Simulation summary

Within hybrid DFT (HSE06), RbSb [P3121] is found to have a calculated min. direct gap of 1.47 eV. Measurements on RbSb (P212121) find a band gap of 0.88 eV.
Within r2SCANh, orthorhombic BaFeO4 (barium ferrate) [Pnma] is found to have a highest magnetic moment on any atom of 1.36 μ_B, a saturation magnetisation μ_0M_s of 0.00 T and an energy change from FM to the most stable non-FM ordering of -5 meV per magnetic atom.